RPBE ΔSCF on r2SCAN+rVV10 geometries run on clean (111) surface of palladium, surface Pd atom (bonded to H and 9 Pd; 0.1 Å above the adsorbate-free surface's top heavy atom; one of 2 alike) beside reacted SiH2I2 (split into SiH (on Pd), H (on Pd) and 2 × I (on Pd)), 0.95 nm⁻² coverage (remark: its lab check passed, but had no case like this; other products may be lower) finished: core-level Pd 3d5/2 binding energy (from the Fermi level, calibrated to one measured line) = 335.03 eV, core-level Pd 3d5/2 binding-energy shift (relative to the substrate's own line) = -0.06 eV